DFT results

Within r2SCAN, PuCuIn$_{5}$ (No. 123) is found to have a heat of formation of -0.3 eV per atom.